First-principles data

Compound	System	Theory	Remark	Effective activation Gibbs energy at 25 °C (maximum rise above the lowest preceding minimum, reactants included) [kJ/mol]	log10 of the reaction rate per bond in 1/s from the Eyring equation at 25 °C with 1 M etchant
Si–N bond cleavage by aqueous OH⁻ in the silicon nitride cluster model Si(NH₂)₂(OH)-NHSiH₃	3 additional explicit H₂O, etchant at 1 mol L⁻¹, associative reaction path	ωB97M-V/C-PCM//B3LYP-D4	this method missed its lab check; ωB97M-V's Si-N barriers are far below those from measured etch rates	61.3	2.1